Calculated properties

Within DFT (r2SCAN), the tetragonal CuNi2Zr(100) surface (I4/mmm) (slab thickness = 7.6 Å) is found to have a mean distance to the nearest neighbour of 2.534 Å, a distance between the film's outermost nuclei of 5.933 Å and a shortest distance between two atoms of 2.450 Å.